With DFT (LDA), we obtain for Ga₄V₈B₃C in R3m (remark: doubtful: it includes the strain energy of another functional's geometry) an enthalpy of mixing ΔH_mix from the R3m end members V₂GaC and V₂GaB of -8.151 meV atom⁻¹.